Al2FeO6Ru (C2/m) | DFT-r2SCAN | net magnetic moment μ: 0.7 Bohr magnetons per atom
Ni3Cu3Sn2 (Pmm2) | DFT-PBEsol | E_form: -0.1 eV atom⁻¹